First-principles data

Within r2SCAN, a neutral Ir vacancy (site 2 of 2) in Y5Ir2Pb (space group Fmmm) (32-atom cell) is found to have an average outward relaxation of the first-neighbor shell around the defect of 0.072 Å and a maximum displacement of a host atom from its unrelaxed position of 0.126 Å. V_Li (q = 0) in high-pressure Ama2 lithium borohydride (supercell size: 48 atoms) was studied in r2SCAN, where its maximum atom-resolved spin moment equals 0.040 μ_B. The (100) facet of Ge3Si2C (space group #119) (H-terminated 3.7 Å slab) was studied in PBEsol, where its valence band maximum below the vacuum level equals 4.38 eV. Ti_Zr (8-fold site) in Zr5Ir3 (space group #193) (1-in-20 replacement) was studied in PET-MAD-S 1.6 (machine-learned potential), where its substitutional energy equals -0.17 eV. Within MACE-MPA-0 (machine-learned potential), Rb_Cs in Cs2HfBrI5 (space group #107) (1-in-8 replacement) is found to have a substitutional energy of 0.27 eV. Within WC, ZrNi2Sn (space group #194) is found to have a density of states within about 0.2 eV of the Fermi energy of 0.687 states/eV per atom. The (0001) facet of CeHg3 (space group #194) (7.4 Å thick) was studied in PBEsol, where its work function equals 3.61 eV. The (101) facet of W4Ir5Zn (space group #123) (11.0 Å thick) was studied in PBEsol, where its surface energy σ equals 3.49 J/m2.